ScTiCo4 [F-43m] was studied in LDA+SOC, where its density of states within about 0.2 eV of the Fermi level equals 1.111 states/eV per atom.